First-principles data

## hexagonal AcHg2 (space group P6/mmm)
r²SCAN results
volume: 29 Å³/atom

## tetragonal Mg4Zr3 (space group I4/mmm)
r²SCAN results
volume: 23 Å³/atom

## monoclinic Hf2Ti2C3 (space group C2/m)
r²SCAN results
volume: 13 Å³/atom

## rhombohedral V3MoO6 (space group R3)
r2SCAN+U+rVV10 results
volume: 11 Å³/atom